DFT results

Within r²SCAN+rVV10, CsScPd5Te2 (P4/mmm) is found to have a magnetic moment of 0.00 μB/atom.
Within r2SCAN meta-GGA, RbBiF6 (R-3) is found to have a magnetic moment of 0.00 μB/atom.
Br2 I2 Se1 Sn3 (P-3m1) was studied in r²SCAN+rVV10, where its magnetic moment equals 0.00 μB/atom.
Within r²SCAN+rVV10, Al1 Ga1 Sb2 (Pmc21) is found to have a magnetic moment of 0.00 μB/atom.
Within DFT (PBEsol), Al1 Pd1 Zn2 (F-43m) is found to have a magnetic moment of 0.00 μB/atom.
Bi1 In1 Se1 (R-3m) was studied in r2SCAN meta-GGA, where its magnetic moment equals 0.00 μB/atom.
Within r2SCAN meta-GGA, Ba1 Mg1 Sn3 (Pnma) is found to have a magnetic moment of 0.00 μB/atom.
matlockite-type SrClF (P4/nmm) was studied in r2SCAN meta-GGA, where its magnetic moment equals 0.00 μB/atom.
tungstenite (WS2) (P63/mmc) was studied in r²SCAN+D4, where its magnetic moment equals 0.00 μB/atom.
stannite Cu2CdGeSe4 (I-42m) was studied in r²SCAN+rVV10, where its magnetic moment equals 0.00 μB/atom.
Pt1 Tl1 (P63/mmc) was studied in r2SCAN meta-GGA, where its magnetic moment equals 0.00 μB/atom.
Fe1 Ni4 O5 (I4/m) was studied in r²SCAN+U, where its magnetic moment equals 0.00 μB/atom.
Within r²SCAN+rVV10, As1 Rb1 Ru1 (P4/nmm) is found to have a magnetic moment of 0.00 μB/atom.
Ge1 I3 K1 (Cc) was studied in r²SCAN+rVV10, where its magnetic moment equals 0.00 μB/atom.
Within r2SCAN meta-GGA, S2 Sc1 Y1 (P-6m2) is found to have a magnetic moment of 0.00 μB/atom.
Within r2SCAN meta-GGA, Be1 Br3 Rb1 (R3m) is found to have a magnetic moment of 0.00 μB/atom.
Within r2SCAN meta-GGA, Au2 Sn1 Y2 (P42/mnm) is found to have a magnetic moment of 0.00 μB/atom.
Within DFT (PBEsol), I1 Os1 Th1 (P-3m1) is found to have a magnetic moment of 0.00 μB/atom.
Al1 Rb1 S8 (I-4) was studied in r²SCAN+rVV10, where its magnetic moment equals 0.00 μB/atom.
YSc2Zr4Ir3 (P4/mbm) was studied in r2SCAN meta-GGA, where its magnetic moment equals 0.00 μB/atom.
Within r²SCAN+rVV10, K1 Lu1 Te2 (R-3m) is found to have a magnetic moment of 0.00 μB/atom.
Within r2SCAN meta-GGA, Nb2AlC MAX phase (P63/mmc) is found to have a magnetic moment of 0.00 μB/atom.
Within r²SCAN+rVV10, Ca2 Cl5 Cu1 (C2/m) is found to have a magnetic moment of 0.00 μB/atom.
Within HSE06 hybrid DFT, Ag1 F6 Na2 Tl1 (R3) is found to have a magnetic moment of 0.00 μB/atom.